When the SiI3CH2CHCH2* → SiI2CH2CHCH2* + I* step on the Ni-terminated δ-Ni2Si(100) slab (axes b < a < c) is calculated with rev-vdW-DF2, the Si-I distance in the transition state (breaking bond) is 2.64 Å, the magnitude of the transition state's imaginary frequency (rigid slab) is 63 cm-1, the net Bader charge on the adsorbate in the transition state is -0.16 e and the zero-point correction to the forward barrier is -0.02 eV.
We ran rev-vdW-DF2 on the reaction SiCl3I* → SiCl3* + I* on Si-terminated TaSi2(10-12) and found that its Si-I distance in the transition state (breaking bond) is 2.75 Å, its magnitude of the transition state's imaginary frequency (rigid slab) is 66 cm-1, its net Bader charge on the adsorbate in the transition state is -0.31 e and its zero-point correction to the forward barrier is -0.03 eV.
When dissociation of adsorbed SiI3 into SiI2* and I* on Si-terminated C54 TiSi2(111) is calculated with rev-vdW-DF2, the Si-I distance in the transition state (breaking bond) is 3.22 Å, the magnitude of the transition state's imaginary frequency (rigid slab) is 31 cm-1, the net Bader charge on the adsorbate in the transition state is -0.57 e and the zero-point correction to the forward barrier is -0.01 eV.
We ran rev-vdW-DF2 on SiFI* → SiF* + I* on the Ni/Si-terminated NiSi(010) surface (lattice parameters b < a < c) and found that its Si-I distance in the transition state (breaking bond) is 2.95 Å, its magnitude of the transition state's imaginary frequency (rigid slab) is 155 cm-1, its net Bader charge on the adsorbate in the transition state is -0.27 e and its zero-point correction to the forward barrier is -0.02 eV.
When SiH2I2(ads) → SiH2I(ads) + I(ads) on Si-terminated RhSi(011) (MnP type, axes b < a < c) is calculated with rev-vdW-DF2 (remark: it probably has a faster way to split), the Si-I distance in the transition state (breaking bond) is 2.59 Å, the magnitude of the transition state's imaginary frequency (rigid slab) is 167 cm-1, the net Bader charge on the adsorbate in the transition state is 0.07 e and the zero-point correction to the forward barrier is -0.01 eV.
When SiClI3(a) → SiClI2(a) + I(a) on the Si-terminated (110) face of Mo3Si is calculated with rev-vdW-DF2 (remark: the barrier may be too low, as DFT didn't follow the whole path), the Si-I distance in the transition state (breaking bond) is 3.36 Å, the magnitude of the transition state's imaginary frequency (rigid slab) is 36 cm-1, the net Bader charge on the adsorbate in the transition state is -0.63 e and the zero-point correction to the forward barrier is -0.01 eV.
We ran rev-vdW-DF2 on the IrSi(011) surface reaction cyclo[C(CH2CH3)(SiI3)CHCHCHCH]* → cyclo[C(CH2CH3)(SiI2)CHCHCHCH]* + I* (silicon termination, unit cell with b < a < c) and found that its Si-I distance in the transition state (breaking bond) is 3.33 Å, its magnitude of the transition state's imaginary frequency (rigid slab) is 26 cm-1, its net Bader charge on the adsorbate in the transition state is -0.86 e and its zero-point correction to the forward barrier is -0.02 eV.
We ran rev-vdW-DF2 on the bond-breaking step that turns adsorbed SiCl3I into adsorbed SiCl3 plus iodine adatom on Co/Si-terminated CoSi(100) and found that its Si-I distance in the transition state (breaking bond) is 2.60 Å, its magnitude of the transition state's imaginary frequency (rigid slab) is 70 cm-1, its net Bader charge on the adsorbate in the transition state is -0.11 e and its zero-point correction to the forward barrier is -0.02 eV.
When SiF2I2(ads) → SiF2I(ads) + I(ads) on Si-terminated PtSi(011) (axes b < a < c) is calculated with rev-vdW-DF2 (remark: the barrier may be too low, as DFT didn't follow the whole path), the Si-I distance in the transition state (breaking bond) is 2.71 Å, the magnitude of the transition state's imaginary frequency (rigid slab) is 70 cm-1, the net Bader charge on the adsorbate in the transition state is -0.22 e and the zero-point correction to the forward barrier is -0.04 eV.
We ran rev-vdW-DF2 on the reaction SiI3CH2CHCH2* → SiI2CH2CHCH2* + I* on Si-terminated NiSi2(111) and found that its Si-I distance in the transition state (breaking bond) is 2.97 Å, its magnitude of the transition state's imaginary frequency (rigid slab) is 42 cm-1, its net Bader charge on the adsorbate in the transition state is -1.44 e and its zero-point correction to the forward barrier is -0.03 eV.
When the surface step SiCl3I(ads) → SiCl3(ads) + I(ads) on CsCl-structured RuSi(110) with mixed Ru/Si termination is calculated with rev-vdW-DF2, the Si-I distance in the transition state (breaking bond) is 2.64 Å, the magnitude of the transition state's imaginary frequency (rigid slab) is 75 cm-1, the net Bader charge on the adsorbate in the transition state is -0.10 e and the zero-point correction to the forward barrier is -0.03 eV.
When the decomposition of adsorbed SiCl3I to adsorbed SiCl3 and adsorbed I on silicon-terminated TiSi(210) (indexed with b < c < a) is calculated with rev-vdW-DF2, the Si-I distance in the transition state (breaking bond) is 2.57 Å, the magnitude of the transition state's imaginary frequency (rigid slab) is 43 cm-1, the net Bader charge on the adsorbate in the transition state is -0.19 e and the zero-point correction to the forward barrier is -0.02 eV.